First-principles data

crystal, symmetry, method, volume [Å³ per atom]
monoclinic CdZn2Mg3Se3Te3, "Cm, monoclinic", PBEsol, 28.1